Simulation summary

formula	system	theory	remark	Fermi-referenced C 1s XPS binding energy calibrated to a single measured peak [eV]
bare Ir(111)	C atom (in CH3; bonded to 3 H, and to Ir of the surface) of reacted AlHMe2 (split into CH3Al (on Ir), H (on Ir) and CH3 (on Ir)), coverage 0.98 per nm²	r2SCAN ΔSCF on r2SCAN+rVV10 geometries	its lab check passed, but had no case like this; other products may be lower	282.69
bare Ru(0001)	C atom (bonded to H, N and C, and to Ru of the surface; one of 2 alike) of intact adsorbed imidazole, coverage 0.99 per nm²	RPBE ΔSCF on r2SCAN+rVV10 geometries	its lab check passed, but had no case like this	284.92